Computed values

Compound & Case & Method & Remark & Harmonic wavenumber [cm-1] \\
\hline
amorphous SiO2 with 4.1 Si-CH3 per nm² & band of the symmetric Si-C stretch of CH3 bonded to Si (one mode per cell), computational cell 1.5 nm² in area & DFT-PBEsol & such values missed their lab check in r2SCAN+rVV10; one small patch, and a learned potential made the glass; less sure, as it couples to atoms that were held & 677 \\